Calculated properties

* MoOF₄* + Al* -> MoOF₃* + AlF* on Mo (110): harmonic transition-state theory on optB88-vdW//rev-vdW-DF2 (remark: the same calculation in rev-vdW-DF2 missed its lab check on barriers) log10 of the forward reaction rate per site in s⁻¹ at unit coverages and 200 °C 10.8, log10 of the forward reaction rate per site in s⁻¹ at unit coverages and 300 °C 11.2, log10 of the forward reaction rate per site in s⁻¹ at unit coverages and 400 °C 11.4, log10 of the reverse rate coefficient in s⁻¹ per surface site at 300 °C, for unit coverages of the reacting species -1.1
* CH₃C(C)C(CH)CH₃* + O* -> CH₃C(C)C(C)CH₃* + OH* on Ru (101̄1): harmonic transition-state theory on optB88-vdW//rev-vdW-DF2 (remark: the same calculation in rev-vdW-DF2 missed its lab check on barriers) log10 of the forward reaction rate per site in s⁻¹ at unit coverages and 200 °C -0.7, log10 of the forward reaction rate per site in s⁻¹ at unit coverages and 300 °C 1.8, log10 of the forward reaction rate per site in s⁻¹ at unit coverages and 400 °C 3.5, log10 of the reverse rate coefficient in s⁻¹ per surface site at 300 °C, for unit coverages of the reacting species 2.2